* ordered Sn0.125Si0.875C (space group F-43m, cubic): PET-OMAD-S (machine-learned potential) average volume per atom 11 Å^3/atom
* BaLiSn (space group P6_3/mmc, hexagonal): HSE06 average DOS within approximately ±0.2 eV of the Fermi level 0.919 states/eV per atom
* Pd3Se5W (space group R3, rhombohedral): PBEsol elastic stiffness constant C33 134.1 GPa, elastic stiffness constant C44 10.11 GPa, Poisson's ratio (Hill) 0.407, longitudinal acoustic velocity (polycrystalline average) 3.714 km s⁻¹, aggregate shear-wave velocity VS 1.468 km s⁻¹, Debye characteristic temperature from elastic data 188.0 K
* Ca5OSb2Te (space group P4/mmm, tetragonal): LDA hole effective mass (harmonic mean over directions) 0.185 m0
* Au2PdZn2 (space group R-3m, rhombohedral): SevenNet-0 (machine-learned potential) average volume per atom 16 Å^3/atom
* PdV2 (space group Fmmm, orthorhombic): WC average DOS within approximately ±0.2 eV of the Fermi level 1.054 states/eV per atom, mean Fermi velocity ⟨vF⟩ 3.026 10⁵ m/s
* SbAs3O4F4 (space group P1): rVV10 length of lattice vector a 5.950 Å, lattice parameter b 6.140 Å, unit-cell parameter c 6.467 Å, ρ_calc 4.002 g/cc, average nearest-neighbor distance ⟨dNN⟩ 1.853 Å
* ordered Al0.5Ga0.5N (space group P4/nmm, tetragonal), 4 + 4 superlattice: r2SCAN average volume per atom 9 Å^3/atom
* Nb5Ti (space group C2/m, monoclinic): PET-MAD-S 1.6 (machine-learned potential) (remark: without LO-TO splitting) maximum zone-center phonon frequency (no LO-TO splitting) 206 cm-1
* BrSbSr2 (space group P4/mmm, tetragonal): AM05 elastic stiffness constant C33 101.8 GPa, elastic stiffness constant C44 12.58 GPa, Poisson's ratio (Hill) 0.237, longitudinal acoustic velocity (polycrystalline average) 3.575 km s⁻¹, aggregate shear-wave velocity VS 2.099 km s⁻¹, Debye characteristic temperature from elastic data 211.4 K
* AuLa2Rh2 (space group P2/m, monoclinic): PBEsol average DOS within approximately ±0.4 eV of the Fermi level 0.632 states/eV per atom
* ordered FeAl1.5Ga0.5 (space group C2, monoclinic), -1% biaxial strain in the (001) plane: MN15 computed electronic band gap 2.0 eV
* CF2N2Sr2 (space group P-3m1, trigonal), +1% uniaxial strain along [1-100]: HISS computed electronic band gap 5.5 eV
* MgSn2Y (space group I4/mmm, tetragonal): r2SCAN electron-phonon resistivity at 300 K 22 μΩ·cm
* cubic InN, +2% uniaxial strain along [110]: HSE06 computed smallest valence-to-conduction band gap at the same k-point 0.391 eV [expt.: unstrained InN (zincblende, F-43m): band gap = 0.61 eV (direct)]
* AuRhO2 (space group R-3m), on the lattice of AuCoO2: r2SCAN (remark: doubtful: two programs disagree under PBEsol) computed smallest valence-to-conduction band gap at the same k-point 1.467 eV